Calculated properties

BaHfSe3 [#62] / r2SCAN+rVV10 / net magnetic moment μ: 0.00 μB/atom
Cs3Ca3H2Cl7 [#123] / r2SCAN+rVV10 / net magnetic moment μ: 0.00 μB/atom